Computed values

Compound  Space group  System  Method  Result
rhombohedral Al2W5  R-3m, no. 166  -  OFR2  density of states within about 0.2 eV of the Fermi level 0.753 states/eV per atom
Cs3TaO2S2  Imm2  at 2 GPa  DFT (PBEsol)  calculated band gap 3.33 eV